[r²SCAN] 4H-silicon carbide, O-N pair (OC–NC), 4H polytype, charge +1, C1 symmetry, atom: the defect's O, with 3 Si as neighbours: on-site force constant along the stiffest axis (all other atoms fixed) = 18.9 eV/Å², self-force constant along the middle principal axis with the rest of the lattice frozen = 17.3 eV/Å², on-site force constant along the softest direction (all other atoms fixed) = 6.51 eV/Å²
[r²SCAN] h-BN (P63/mmc), C on B's site next to interstitial H, at the measured lattice, charge 0, C3v symmetry, atom: the defect's H, with 1 C as neighbours: on-site force constant along the stiffest axis (all other atoms fixed) = 33.3 eV/Å², self-force constant along the middle principal axis with the rest of the lattice frozen = 6.72 eV/Å², on-site force constant along the softest direction (all other atoms fixed) = 6.69 eV/Å², ΔZPE (H − D, harmonic approximation) = 100 meV
[r²SCAN] beta-gallium(III) oxide, O-H pair (Oᵢ–Hᵢ), charge +1, at a 3-fold site of O, C1 symmetry, atom: the defect's H, with 1 O as neighbours: on-site force constant along the stiffest axis (all other atoms fixed) = 28.2 eV/Å², self-force constant along the middle principal axis with the rest of the lattice frozen = 5.89 eV/Å², on-site force constant along the softest direction (all other atoms fixed) = 3.06 eV/Å², ΔZPE (H − D, harmonic approximation) = 87 meV
[r²SCAN] β-silicon nitride (P6₃/m), O-P pair (Oᵢ–P_Si), charge -1, Cs symmetry, atom: the defect's O, with 1 P, 9 N and 2 Si as neighbours: on-site force constant along the stiffest axis (all other atoms fixed) = 56.1 eV/Å², self-force constant along the middle principal axis with the rest of the lattice frozen = 10.5 eV/Å², on-site force constant along the softest direction (all other atoms fixed) = 5.29 eV/Å²
[r²SCAN] germanium, H-N pair (Hᵢ–N_Ge), at the measured lattice, charge 0, C3v symmetry, atom: the defect's N, with 1 H and 3 Ge as neighbours: on-site force constant along the stiffest axis (all other atoms fixed) = 33.2 eV/Å², self-force constant along the middle principal axis with the rest of the lattice frozen = 9.03 eV/Å², on-site force constant along the softest direction (all other atoms fixed) = 9.00 eV/Å²
[r²SCAN] silicon, N-C pair (Nᵢ–Cᵢ), charge 0, Cs symmetry, atom: the defect's C, with 3 Si as neighbours: on-site force constant along the stiffest axis (all other atoms fixed) = 44.8 eV/Å², self-force constant along the middle principal axis with the rest of the lattice frozen = 17.9 eV/Å², on-site force constant along the softest direction (all other atoms fixed) = 4.41 eV/Å²
[r²SCAN] monoclinic hafnia, Sr-C pair (SrHf–CO), charge -1, at a 3-fold site of O, C1 symmetry, atom: the defect's C, with 1 O and 2 Hf as neighbours: on-site force constant along the stiffest axis (all other atoms fixed) = 27.8 eV/Å², self-force constant along the middle principal axis with the rest of the lattice frozen = 14.2 eV/Å², on-site force constant along the softest direction (all other atoms fixed) = 6.33 eV/Å²
[r²SCAN] α-aluminum oxide (R3̄c), N-Cl pair (NO–ClO), charge 0, C1 symmetry, atom: the defect's N, with 4 Al as neighbours: on-site force constant along the stiffest axis (all other atoms fixed) = 36.9 eV/Å², self-force constant along the middle principal axis with the rest of the lattice frozen = 28.4 eV/Å², on-site force constant along the softest direction (all other atoms fixed) = 16.7 eV/Å²
[r²SCAN] zinc blende Si₀.₅Ge₀.₅ (F4̄3m), interstitial H (Hᵢ), an ordered alloy, charge -1, C3v symmetry, atom: the defect's H, with 1 Si as neighbours: on-site force constant along the stiffest axis (all other atoms fixed) = 7.47 eV/Å², self-force constant along the middle principal axis with the rest of the lattice frozen = 2.40 eV/Å², on-site force constant along the softest direction (all other atoms fixed) = 2.36 eV/Å², ΔZPE (H − D, harmonic approximation) = 54 meV
[r²SCAN] 2H-molybdenum disulphide (P6₃/mmc), interstitial H (Hᵢ), 2H polytype, at the measured lattice, charge -1, Cs symmetry, atom: the defect's H, with 1 S as neighbours: on-site force constant along the stiffest axis (all other atoms fixed) = 11.9 eV/Å², self-force constant along the middle principal axis with the rest of the lattice frozen = 2.17 eV/Å², on-site force constant along the softest direction (all other atoms fixed) = 1.55 eV/Å², ΔZPE (H − D, harmonic approximation) = 58 meV
[r²SCAN] low quartz (silicon dioxide), Hf-C pair (HfSi–CSi), charge +1, C1 symmetry, atom: the defect's C, with 3 O as neighbours: on-site force constant along the stiffest axis (all other atoms fixed) = 81.1 eV/Å², self-force constant along the middle principal axis with the rest of the lattice frozen = 70.3 eV/Å², on-site force constant along the softest direction (all other atoms fixed) = 23.1 eV/Å²
[r²SCAN] ordered Hf₀.₅Zr₀.₅O₂ (Pc), interstitial N (Nᵢ), polar orthorhombic phase, Hf and Zr in alternate (001) planes, charge 0, at a 3-fold site of O, C1 symmetry, atom: the defect's N, with 1 O, 1 Hf and 2 Zr as neighbours: on-site force constant along the stiffest axis (all other atoms fixed) = 43.7 eV/Å², self-force constant along the middle principal axis with the rest of the lattice frozen = 19.4 eV/Å², on-site force constant along the softest direction (all other atoms fixed) = 5.94 eV/Å²